{"formula": "α-cristobalite SiO2(101) with a single-silanol density of 4.9 nm⁻²", "case": "band of the Si-O stretch of OH bonded to Si (mixed with the bend of OH bonded to Si; motion of the slab's own bonds; the lower in wavenumber of 2 such; 2 modes per cell) at the reacting site before the step O-SiMe3* + AlMe2(OiPr) → O-AlMe(OiPr)* + SiMe4 (earlier: SiMe3(NMe2) binds at O-H and loses NMe2 as HNMe2), 1.6 nm² cell", "xc": "DFT (PBEsol)", "remark": "not checked against measurements; rough, from few k-points", "infrared intensity (per cell, summed over both in-plane directions) [km/mol]": 140}